## hcp Ag [P63/mmc], -1.5% biaxial strain in the (0001) plane
PET-OMat-S (machine-learned potential) results
softest optical mode frequency at q = 0 (negative if unstable): 60.58 cm^-1

## Pb4SSeTe2 [C2/m]
PET-OMAD-S (machine-learned potential) results
softest optical mode frequency at q = 0 (negative if unstable): 41.17 cm^-1

## InGaAlP3 [#44], +1% isotropic strain within the (001) plane
DFT (PBE) results
softest optical mode frequency at q = 0 (negative if unstable): 76.32 cm^-1
mean clamped-ion dielectric constant: 10.09
long-wavelength index of refraction (isotropic average): 3.177

## WMo2C3 [#187]
SevenNet-l3i5 (machine-learned potential) results
softest optical mode frequency at q = 0 (negative if unstable): 71.25 cm^-1

## 2H-aluminium nitride
DFT (PBEsol) results
softest optical mode frequency at q = 0 (negative if unstable): 235.8 cm^-1
mean clamped-ion dielectric constant: 4.532
long-wavelength index of refraction (isotropic average): 2.129
optical anisotropy Δn (ne − no): 0.054
observed: electronic permittivity = 4.6, refractive index = 2.15 (infrared)

## B1 sodium hydride, uniaxial strain ∥ [001]: -2.4%
PBE+D3(BJ) results
softest optical mode frequency at q = 0 (negative if unstable): 538.2 cm^-1
mean clamped-ion dielectric constant: 3.143
long-wavelength index of refraction (isotropic average): 1.773
optical anisotropy Δn (ne − no): -0.017
observed: unstrained NaH (B1, Fm-3m): refractive index = 1.47 (at 589 nm)

## t-zirconium oxide, at p = 3 GPa
DFT (PBEsol) results
softest optical mode frequency at q = 0 (negative if unstable): 138.3 cm^-1
mean clamped-ion dielectric constant: 5.613
long-wavelength index of refraction (isotropic average): 2.369
optical anisotropy Δn (ne − no): -0.114
observed: ZrO2 (baddeleyite, P21/c) at ambient pressure: size of the birefringence = 0.07 (single crystal, at 589 nm); ZrO2 (tetragonal, P42/nmc): refractive index = 2.05 (film, visible region, approximate); ZrO2 (tetragonal, P42/nmc) at ambient pressure: electronic permittivity = 4.9 (average over directions)

## zinc-blende cadmium(II) sulfide, uniaxial strain ∥ [001]: +2%
PBE+D3(BJ) results
softest optical mode frequency at q = 0 (negative if unstable): 230.6 cm^-1